Simulation summary

La2RhIr3Ga4 (space group P-4m2, no. 115); r2SCAN; shear modulus 38.5 GPa; Young modulus 106 GPa; Poisson's coefficient ν 0.37; density 10.9 g/cm^3; B 140 GPa; universal anisotropy index A^U 0.07
CaLa2Mg9 (space group R-3m, no. 166); r2SCAN; ρλ figure of merit along the worst transport axis 22.0 ×10⁻¹⁶ Ω m²
Ti5AgAl4 (space group P4/mmm, no. 123); r2SCAN; ⟨q_Bader⟩(Ti) 0.83 e; ⟨q_Bader⟩(Ag) -0.99 e; ⟨q_Bader⟩(Al) -0.79 e
TlUSeS2 (space group Pmmn); r²SCAN+rVV10; atomic volume 26.2 Å3/atom
LaPdAg (space group Pmma, no. 51); r2SCAN; mean La Bader volume 22.6 Å3; mean Pd Bader volume 23.3 Å3; mean Ag Bader volume 25.3 Å3
Zr3Ag2Ga4 (space group C2/m); r2SCAN; number of 4d electrons per zirconium atom in filled states 3.1; Zr 4d-band center vs. E_F (occupied states) -1.96 eV; number of 4d electrons per silver atom in filled states 9.6; Ag 4d-band center vs. E_F (occupied states) -5.57 eV; number of 4s electrons per gallium atom in filled states 1.1; Ga 4s-band center vs. E_F (occupied states) -7.07 eV
CaNi2(VO)2(PO4)4 (space group Pmc21, no. 26); HSE06; magnitude of the largest Ni magnetic moment within atomic spheres 1.70 μB
Ru5Al4Ge (space group P4/mmm); r2SCAN; Ru-4d N(E_F) per eV per Ru atom 1.14; Al-3p N(E_F) per eV per Al atom 0.15; Ge-4s N(E_F) per eV per Ge atom 0.080; Ge-4p N(E_F) per eV per Ge atom 0.11
LuB4 (space group P4/mbm); r2SCAN; ⟨q_Bader⟩(Lu) 1.78 e; ⟨q_Bader⟩(B) -0.45 e
Bi5V2O12 (space group C2, no. 5); HSE06; calculated bandgap energy 2.57 eV
TlSrF5 (space group C2/c); r2SCAN; ΔE_f -2.92 eV/atom
SrCaAg2Cl6 (space group R3); r²SCAN+rVV10; splitting of the top two valence bands 0.00 eV
Sc3MgZn8 (space group P3m1); r2SCAN; Sc-3d N(E_F) per eV per Sc atom 1.30; Zn-3d N(E_F) per eV per Zn atom 0.012
GdOs2 (space group P63/mmc, no. 194); r2SCAN; σ_abs/V for a small spherical nanoparticle in water at λ = 400–700 nm 11 μm²/μm³; σ_abs/V for a small spherical nanoparticle in water at λ = 700–1350 nm 3.5 μm²/μm³
Lu2CuGe4O12 (space group P-1, no. 2); r²SCAN+U; number of 4s electrons per germanium atom in filled states 0.5; mean energy of the filled germanium 4s states measured from the valence band edge -7.42 eV; number of 4p electrons per germanium atom in filled states 1.0; mean energy of the filled germanium 4p states measured from the valence band edge -4.30 eV; number of 2p electrons per oxygen atom in filled states 5.0; mean energy of the filled oxygen 2p states measured from the valence band edge -2.56 eV
CaMgInSn (space group Pmmm, no. 47); r2SCAN; σ_abs/V for a small spherical nanoparticle in water at λ = 400–700 nm 15 μm²/μm³; σ_abs/V for a small spherical nanoparticle in water at λ = 700–1350 nm 3.3 μm²/μm³
TlIn2GaCl4 (space group P2/m, no. 10); r²SCAN with spin–orbit coupling; hole-band spin splitting 0.00 meV; linear spin-splitting coefficient for holes 0.00 eV Å; spin-orbit-induced spin splitting in the conduction band 0.00 meV; conduction-band spin-splitting constant α 0.00 eV Å
KTaSiS5 (space group P-1, no. 2); r2SCAN; C24 -6.2 GPa; C25 1.3 GPa; C26 -2.6 GPa; C34 -17.3 GPa; C35 0.2 GPa; C36 0.2 GPa
WRh3 (space group P63/mmc); r2SCAN; shear modulus 148 GPa; Young modulus 383 GPa; Poisson's coefficient ν 0.30; density 14.6 g/cm^3; B 312 GPa; universal anisotropy index A^U 0.06
Rb2CePaS4 (space group P2/m, no. 10); r²SCAN+rVV10; total magnetic moment per atom 0.00 μB per atom
Sc3Co2Al (space group P4/mmm); r2SCAN; σ_abs/V for a small spherical nanoparticle in water at λ = 400–700 nm 12 μm²/μm³; σ_abs/V for a small spherical nanoparticle in water at λ = 700–1350 nm 6.8 μm²/μm³
CuMoO4 (space group P-1); HSE06; calculated E_g (direct) 3.73 eV
Rb2AgFeBr6 (space group Fm-3m, no. 225); HSE06; calculated E_g (direct) 1.60 eV
Co4GaS8 (space group F-43m, no. 216); r2SCAN; imaginary part of the interband dielectric function at 3 eV 7.6; imaginary part of the interband dielectric function at 5 eV 6.6